Simulation summary

reaction Mo((CH3)3CN)2(N(CH3)2)2* → Mo((CH3)3CN)2(CH3NCH2)(N(CH3)2)* + H* on Mo(110) precovered with 2.3 (CH3)3CN per nm², 1.75 nm² cell by rev-vdW-DF2 (remark: this method missed its lab check on clean surfaces' barriers) -> activation barrier relative to the adsorbed reactant 0.39 eV, TS energy vs. gas-phase reactant -1.24 eV, transition-state destabilization relative to the clean surface, both energies referenced to the gas (positive = less stable) 3.03 eV